compound; system; functional; remark; log10 uptake rate ratio (H-terminated Si/SiO2) at 250 °C
H-passivated Si(100)-2×1 surface (one H per dimer atom) relative to amorphous SiO2 with 4.1 OH groups per nm²; "initial uptake of MoCl5 after the inhibitor (dimethylamino)trimethylsilane (100 Pa; a full layer wherever it stays), precursor supplied at 10 Pa"; transition-state theory on rev-vdW-DF2//r²SCAN+rVV10 (no better than guessing on published processes); "this method missed its lab check on sticking probabilities; first steps on ideal surfaces, not a film's selectivity; one patch of a glass that a learned potential made; the slab has a lower form; this approach missed its lab check on selectivity"; 12.4